Task: estimate the r²SCAN+U, at the excited state's structure result for Y2Si4CN6 (P21/c, monoclinic) (site: Y1).
Answer: depth of Ce³⁺'s 5d level below the conduction band 0.84 eV